Calculated properties

A surface Ti atom (bonded to 5 O, and to I of the adsorbate; 0.8 Å below the adsorbate-free surface's top heavy atom; one of 3 alike) beside intact adsorbed HfI4 on bare anatase TiO2(101) (coverage 0.86 per nm²) was studied in PBEsol ΔSCF on r2SCAN+rVV10 geometries (remark: its lab check passed, but had no case like this; less sure, as electrons probably drifted into a level that the hole pulls down; less sure for a transition metal in a compound), where its core-level Ti 2p3/2 binding-energy shift (relative to the substrate's own line) equals -0.35 eV. Within r2SCAN molecular dynamics, the recoil ejection of NH3 from the surface of reconstructed amorphous Si3N4 with NH2 and NH, plus 5.2 HF per nm² (NH3 given 0.5899 eV along the outward surface normal as one unit, without covalent bonds to the substrate, N 2.21 Å beneath the top atom, 1.16 nm² cell, T = 0 K, one MD run) (remark: may be off, as the trajectory didn't conserve energy well; a learned potential made the glass) is found to have a gain in potential energy (at 181.3 fs) of 0.40 eV and a gain in potential energy (at 214.3 fs) of 0.41 eV. Within r2SCAN + one-dimensional multiphonon theory with HSE06 coupling, the N(i) defect in monoclinic zirconia in P21/c, #14 (total magnetic moment 1 μB for q = +2 and 0 μB for q = +1) (remark: the host also self-traps holes; from an extrapolated curve; depends on where the coupling is taken; such values missed their lab check badly, and real capture can be far faster) is found to have a direct multiphonon capture cross-section at 300 K (hole capture at charge +1) of 2.3e-16 cm². Within r2SCAN with semicore states, an O atom (bonded to 3 Ga at 1.85 to 2.03 Å) in amorphous In-Ga-O with In:Ga = 1:5 (melt-quench model no. 3, without defects) (remark: such values missed their lab check; a learned potential made the glass) is found to have a quadrupole coupling C_Q of ¹⁷O of 5.10 MHz. Within DD-PBE0 on HSE06 geometries, the F(O)–V(La) pair in A-lanthanum oxide (charge -3, spin 1/2, on the O site with 4 La at a mean 2.39 Å, about Cs symmetry, nucleus: La with 7 O at 2.32 to 2.72 Å, 6.75 Å from the atom with the most spin) is found to have a net spin on the atom (in its Voronoi cell) of 0.005 electrons. Within r2SCAN on r2SCAN+rVV10 geometries, one Ne atom in non-crystalline ZrSiO4 (at one cell's bottleneck, in a ring of 5 Zr and 5 O atoms, centred 1.6 Å from the nearest atom of the undisturbed glass, closest contact Ne to O 2.31 Å) (remark: not checked against measurements; a learned potential made the glass; bonds of the glass change) is found to have a barrier to permeation (highest point of the easiest path through the glass, relative to the free gas) of 0.90 eV and a barrier to diffusion (highest point of the easiest path through the glass, relative to the lowest site) of 0.94 eV. gas-phase SiCl2(CH3)(N(CH3)2) + HCl ⟶ SiCl3N(CH3)2 + CH4 was studied in ωB97M-V//ωB97X-D3(BJ) (remark: this method missed its lab check on activation energies), where its activation enthalpy at 298 K (from separated reactants, singlet path) equals 189.0 kJ/mol. Within ωB97X-D3(BJ), the reactant complex (RC) for WF6 + Si(NH2)(OSiH3)3 → W(NH2)F5 + SiF(OSiH3)3 in the gas phase (singlet; second reactant: a molecular model of an amino group on oxide; surface modeled: silicon oxynitride) is found to have a Si-F distance (bond that the reaction forms) of 2.79 Å and a Si-F Mayer bond order (bond that the reaction forms) of 0.03. An O atom (neighbours Ga at 1.80 Å (which has 4 O), Ga at 1.83 Å (4 O), Zn at 1.94 Å (4 O)) in non-crystalline In–Ga–Zn oxide with [In]:[Ga]:[Zn] = 1:2:1 (melt-quench model no. 5, without defects) was studied in LAK ΔSCF on r2SCAN geometries (remark: not checked against measurements; a learned potential made the glass), where its core-level O 1s binding-energy shift (relative to its element's mean in the defect-free film) equals 0.22 eV. A Cl atom (bonded to P, and to Ru of the surface; one of 2 alike) of intact adsorbed PCl3 on clean Ru(0001) (surface concentration Γ = 0.99 nm⁻²) was studied in RPBE ΔSCF on r2SCAN+rVV10 geometries (remark: its lab check passed, but had no case like this; at best metastable, as a reacted form is lower), where its core-level Cl 2p3/2 binding energy (from the Fermi level, calibrated to one measured line) equals 198.97 eV. HI adsorbed on Co/Si-terminated CoSi(100) precovered with 6.0 I per nm² (1.17 nm² cell) was studied in rev-vdW-DF2 (remark: this method missed its lab check on clean surfaces), where its adsorption energy (negative if bound) equals -0.31 eV. Within binary-encounter-Bethe (BEB) theory on G0W0 levels//ωB97X-D3(BJ), gaseous ZrCl4(NCMe) (name: (acetonitrile)tetrachlorozirconium) (remark: not checked against measurements) is found to have a total electron-impact ionization cross section at 100 eV of 23.8 Å², a total electron-impact ionization cross section at 200 eV of 18.5 Å², a total electron-impact ionization cross section at 500 eV of 10.7 Å² and a total electron-impact ionization cross section at 1000 eV of 6.43 Å². An O atom (bonded to 2 Ga and 2 Zn at 1.86 to 2.17 Å) in amorphous Ga-Zn-O with Ga:Zn = 1:2 (melt-quench model no. 3, without defects) was studied in LAK on r2SCAN geometries (remark: such values missed their lab check; a learned potential made the glass), where its quadrupole coupling C_Q of ¹⁷O equals -2.85 MHz. The N(O)–Na(Zn) pair in zinc oxide (ZnO) (charge +2, C1 symmetry, local vibrational mode: the highest of 2, mainly a stretch of O-N) was studied in r²SCAN (remark: its lab check passed, but had no case like this), where its isotope shift of the harmonic wavenumber (¹⁵N in place of ¹⁴N at the defect's N) equals -26.1 cm-1 and its isotope shift of the harmonic wavenumber (¹⁸O in place of ¹⁶O at an O 1.26 Å from the defect's N) equals -37.2 cm-1. Within transition-state theory with Eckart tunneling on r2SCAN-D4//ωB97X-D3(BJ), the metathesis reaction Al(CH3)2Cl + SnCl4 → Al(CH3)Cl2 + Sn(CH3)Cl3 in the gas phase (remark: not checked against measurements; overstated, as the saddle lies below the reactants) is found to have a log10 of the rate constant in cm³ molecule⁻¹ s⁻¹ (100 °C, high-pressure limit) of -14.4, a log10 of the rate constant in cm³ molecule⁻¹ s⁻¹ (200 °C, high-pressure limit) of -14.5, a log10 of the rate constant in cm³ molecule⁻¹ s⁻¹ (300 °C, high-pressure limit) of -14.6 and a log10 of the rate constant in cm³ molecule⁻¹ s⁻¹ (400 °C, high-pressure limit) of -14.6. the aqueous reaction HF + GeH2F(SiH3) → GeH2F2 + SiH4 (undissociated molecules at 1 mol/L in pure water, no explicit solvent) was studied in PBE0-D3(BJ)/SMD//B3LYP-D4 (remark: checked against only a few measurements; the continuum hydrates HF too weakly), where its Gibbs energy of reaction at 25 °C equals -44.1 kJ/mol. A Zn atom (bonded to 5 O at 1.92 to 2.33 Å) in non-crystalline In–Ga–Zn oxide with [In]:[Ga]:[Zn] = 1:3:6 (melt-quench model no. 6, without defects) was studied in LAK on r2SCAN geometries (remark: such values missed their lab check; a learned potential made the glass), where its quadrupole coupling C_Q of ⁶⁷Zn equals -18.1 MHz. aqueous H2O attack, assisted by H3PO4, on the Si-O bond of the Si(C2H5)(CH3)2-OSiH3 cluster (silylated oxide or low-k film model) (explicit solvation by 3 extra waters, 1 molar etchant, direct channel, not via an adduct) was studied in LC-ωPBE-D3(BJ)/SMD//B3LYP-D4 (remark: this method missed its lab check), where its Gibbs energy barrier at 25 °C (largest rise from the reactants or any minimum reached first) equals 100.1 kJ/mol and its log10 of the Eyring rate per bond in s⁻¹ (25 °C, 1 mol/L of etchant) equals -4.7. Within RPBE//rev-vdW-DF2, an adlayer of C2H5 on Al/Cu-terminated η2-CuAl(001) (axes b < c < a) (1.23 nm² cell) (remark: not checked against measurements) is found to have a mean formation energy per adsorbate (0.8 per nm², against CH4(g) and H2(g)) of 1.21 eV, a mean formation energy per adsorbate (2.4 per nm², against CH4(g) and H2(g)) of 1.27 eV, a mean formation energy per adsorbate (3.2 per nm², against CH4(g) and H2(g)) of 1.29 eV, a mean formation energy per adsorbate (4.1 per nm², against CH4(g) and H2(g)) of 1.37 eV, a mean formation energy per adsorbate (4.9 per nm², against CH4(g) and H2(g)) of 1.50 eV and a mean formation energy per adsorbate (5.7 per nm², against CH4(g) and H2(g)) of 1.63 eV. Within HSE, the Ag(Zn)–V(S) pair in cubic zinc sulfide (ground-state structure at each charge state q) (remark: not checked against measurements) is found to have a lowest principal value of the elastic dipole (positive if it expands the crystal) (charge -1, Fermi level at the valence band top) of -12.5 eV, a middle principal value of the elastic dipole (positive if it expands the crystal) (charge -1, Fermi level at the valence band top) of -10.1 eV and a highest principal value of the elastic dipole (positive if it expands the crystal) (charge -1, Fermi level at the valence band top) of -10.1 eV. Within vdW-DF2, adsorbed PH3 on clean RuO2(110) (associative (non-dissociative) adsorption at 0.85 nm⁻²) (remark: the same calculation in r2SCAN+rVV10 missed its lab check; at best metastable, as a reacted form is lower in r2SCAN+rVV10) is found to have an adsorption energy (negative if bound) of -1.33 eV. a 4-atom Rh cluster on hydroxylated monoclinic HfO2(-111), with 2.3 terminal OH and 2.3 bridging OH per nm² (lowest form found, unreacted with the surface) was studied in r2SCAN+rVV10 (remark: this method missed its lab check; rests on an intact structure that is metastable against reacting with the surface), where its energy per atom relative to the bulk metal equals 2.29 eV, its binding energy per atom against free atoms (positive if bound) equals 3.50 eV and its energy to split into adsorbed clusters of 2 and 2 atoms equals 1.74 eV. Within RPBE at r2SCAN's lattice, the Hf(Ge)–H(i) pair in α-quartz germanium dioxide in P3121, #152 (charge +1, C1 symmetry, local vibrational mode: the 2nd highest of 3, a bend or wag of H across its bond to O) is found to have a harmonic wavenumber of 1254 cm-1. Within HISS, Zn on Si's site near the interface of amorphous SiO2 on amorphous InGaZnO4 (1.1 Å into the amorphous SiO2 from interface 1, at a site bonded to 4 O, Fermi level at the VBM of amorphous InGaZnO4, against hcp Zn and Si) (remark: one site in one model; not converged with the cell's size; a hybrid's energy for a metal is a doubtful reference; not checked against measurements) is found to have a formation energy (charge +2) of 6.57 eV and a formation energy (charge +1) of 6.94 eV. the gas-phase dissociative electron attachment e⁻ + TiH(vinyl)3 → TiH(vinyl)2⁻ (rearranged) + C2H3 was studied in CCSD(T)//ωB97X-D3(BJ) (remark: not checked against measurements; a large triples correction), where its thermochemical threshold energy at 0 K equals 2.48 eV. Within transition-state theory with Eckart tunneling on PBE0-D3(BJ)//ωB97X-D3(BJ), the gas-phase oxidative addition Ru(cod)(CO)2 + SiH2Cl2 → Ru(SiH2Cl)(cod)Cl(CO)2 (cod: 1,5-cyclooctadiene) (remark: the same calculation in ωB97M-V missed its lab check on rates; overstated, as the saddle lies below the reactants; may be far slower at low pressure) is found to have a log10 of the rate constant in cm³ molecule⁻¹ s⁻¹ (100 °C, high-pressure limit) of -15.4, a log10 of the rate constant in cm³ molecule⁻¹ s⁻¹ (200 °C, high-pressure limit) of -15.6, a log10 of the rate constant in cm³ molecule⁻¹ s⁻¹ (300 °C, high-pressure limit) of -15.7 and a log10 of the rate constant in cm³ molecule⁻¹ s⁻¹ (400 °C, high-pressure limit) of -15.8. C on Si's site with added H near the interface of SiO2 on the polar faces of 4H-SiC (3.8 Å into the 4H-SiC from interface 2, the C face, (000-1), of 4H-SiC against SiO2) was studied in r²SCAN (remark: one site in one model; not checked against measurements), where its binding energy (positive if bound) relative to a free H atom (Fermi level at the CBM of 4H-SiC) equals 2.31 eV. Within HISS, a near-interface Si dangling-bond defect in Si2N2O/Si(001) (three Si neighbors) after substitution of B for the undercoordinated atom (at a depth of 1.0 Å in the Si from interface 2) (remark: one site in one model; the same calculation in HSE06 missed its lab check) is found to have a transition level above valence band of Si (0/-1) of 1.15 eV. Within PW6B95-D3(BJ)//ωB97X-D3(BJ), the product complex of the gas-phase protolysis Ru(dmpd)2 + N2H4 → Ru(NH2NH)(dmpd) + Hdmpd (singlet; Hdmpd: 2,4-dimethyl-1,3-pentadiene, dmpd: 2,4-dimethylpentadienyl) (remark: not checked against measurements) is found to have an enthalpy at 298 K relative to the separated reactants of 59.0 kJ/mol. Within HSE06 band edges on the r2SCAN+rVV10 line-up, a shorted capacitor of monoclinic (P21/c) ZrO2 (001) between Ta-ended TaN(111) electrodes (8 cation planes thick, clamped to the polar phase's lattice, twofold axis a along the polar phase's long axis, rock-salt TaN strained to fit the film, abrupt single-domain model) (remark: this method missed its lab check) is found to have an electron barrier (mean of both interfaces) of 0.74 eV and a hole barrier (mean of both interfaces) of 4.55 eV. Within r2SCAN+rVV10 with PBEsol's Born charges and ε∞, perovskite BaTiO3 with 1 Ga and 1 Ta both substituting for Ti per 8 formula units (lowest-energy configuration found, relaxed at zero stress, space group Cm, pseudocubic axes a ≤ b ≤ c, single domain, clamped, 0 K) (remark: this method missed its lab check; the cell is polar, so this may be a frozen ferroelectric's response) is found to have a lowest principal static permittivity of 32.1, a middle principal static permittivity of 63.4 and a highest principal static permittivity of 70.7. Within GGA-PBEsol, the band of the antisymmetric C-H stretch of CH2 bonded to two C (2 modes per cell) at the reacting site after the step O-H* + SiMe3(NC4H8) → O-SiMe2(NC4H8)* + CH4 on low-cristobalite SiO2(101) (single-silanol coverage: 4.9 nm⁻²) (lateral cell size 1.6 nm²) (remark: such values missed their lab check in r2SCAN+rVV10; the product may have lower forms) is found to have a harmonic wavenumber (intensity-weighted mean) of 3040 cm-1.